Simulation summary

monoclinic Cd5 S2 Se1 Te2 (Cm) / HSE / enthalpy of mixing ΔH_mix from the Imm2 end members Cd5S3Te2 and Cd5Se3Te2: 1.597 meV per atom